Calculated properties

DFT-LDA predicts that Cr2VTe4 [C2/m] (-3% biaxial strain in the (001) plane, other dimensions held) has a density of states N(E) averaged over approximately EF ± 0.2 eV of 0.608 states/eV per atom, a spin polarization around the Fermi energy of 35.59 % and a maximum local spin moment of 2.727 Bohr magnetons.
PET-OMAD-S (machine-learned potential) predicts that ordered Al1.5Ga0.5O3 [#146] has a V/N of 8.8 A^3/atom.